Simulation summary

Formula, Symmetry, System, Method, Remark, Result
Ag₂CdS₂Se₂Sn, Fmm2, -, DFT-PBEsol, -, volume 25 Å³ per atom
Cl₅Sb, P2₁/c, -, r2SCAN+D3(BJ), -, lowest optical phonon at the zone centre (negative if imaginary) 19.76 cm⁻¹
Al₃Ni, Pmmm, -, EAM (force field), -, lowest optical phonon at the zone centre (negative if imaginary) 156.7 cm⁻¹
SnGe, Amm2, "-1.5% uniaxial strain along [100], other dimensions held", DFT-PBEsol, doubtful, energy relative to the unstrained cell 2.517 meV/atom
Cd₂HgMgTe₄, P3m1, -, PBEsol+D3, -, electron effective mass 0.06 electron masses
Br₂P, P1̄, -, optB86b-vdW, doubtful, hole mass (harmonic mean over directions) 1.441 m_e
RbRhS₂, R3̄m, -, DFT-PBEsol, -, shear modulus (Hill average) 39.25 GPa; Young's modulus (Hill average) 99.71 GPa; elastic constant C11 154.2 GPa; elastic constant C12 47.32 GPa; elastic constant C13 43.54 GPa
F₆Li₂Pb, P3̄1m, -, BLYP, without LO-TO splitting, highest zone-center phonon 436 cm⁻¹
GaNiPdSiSr, Pma2, -, DFT (LDA), doubtful: it includes the strain energy of another functional's geometry, formation energy -0.7 eV per atom
NiRu₇, Fm3̄m, -, PBEsol+DMFT, -, largest lasting moment of a d shell in the paramagnet 0.170 μB; largest instantaneous moment of a d shell 1.597 μB; mass enhancement of the quasiparticles 1.255
CrGa, Pm3̄m, -, MS0, -, density of states within about 0.4 eV of the Fermi level 0.437 states/eV per atom; largest spin moment on one atom 3.443 μB
AuPSeTe, R3m, -, PET-MAD-S 1.6 (machine-learned potential), -, formation energy 0.2 eV per atom
C₁₀H₁₀Cl₄N₂Pt, C2/m, external pressure of 6 GPa, r2SCAN+D3(BJ), -, lowest optical phonon at the zone centre (negative if imaginary) 79.57 cm⁻¹
SeO3, P-421c, -, r2SCAN+D3(BJ), -, electron effective mass 0.67 electron masses
AuGe₄, Ccce, -, DFT-r2SCAN, -, formation energy 0.3 eV per atom
Ge₂HgMgP₄, I4̄, uniaxial strain ε = -1.2% along [001], DFT-PBEsol, -, volume 22 Å³ per atom
Ca₃O₉PbSn₂, P3̄m1, -, DFT-PBEsol, -, volume 14 Å³ per atom
AgHoO₂, R3̄m, using the NaHoO₂ cell parameters, DFT-PBEsol, -, magnetic moment 1.0 μB per atom
In3Se3S, R-3m, -, DFT-r2SCAN, -, lattice constant a 8.065 Å; lattice constant c 19.95 Å; density 5.439 g/cm³; mean distance to the nearest neighbour 2.658 Å
AlB₄Cr₂V, Pmmm, -, DFT-HSE06, -, theoretical band gap 0.0 eV
CoHf₃Sb₂Zr₃, P6̄2m, -, sX-LDA, -, density of states within about 0.2 eV of the Fermi level 0.467 states/eV per atom
Sc2GeO5, C2/c, -, WC, -, hole mass (harmonic mean over directions) 2.683 m_e
AlCl₄I₂V, C2/m, using the VCrCl₄I₂ cell parameters, DFT-HSE06, -, magnetic moment 0.2 μB per atom
HfRu₆Sn, P4/mmm, -, DFT-r2SCAN, -, volume 15 Å³ per atom